DFT results

With HISS, we obtain for an O vacancy in amorphous In-Ga oxide (In:Ga = 2:1) (remark: a learned potential made the glass; leaves out levels buried in the valence band; some of its traps are shallow in r2SCAN, and may ionise in a larger cell) a scatter (standard deviation) over sites of the occupied Kohn-Sham defect level, q = 0 of 0.51 eV. With HSE06-D3//r2SCAN+rVV10, we obtain for GaEt3 adsorbed on chlorinated monoclinic HfO2(-111), with 2.3 terminal Cl and 6.9 bridging Cl per nm² (undissociated, 0.76 molecules/nm²) (remark: not checked against measurements) an adsorption energy E_ads (negative = exothermic) of -0.87 eV.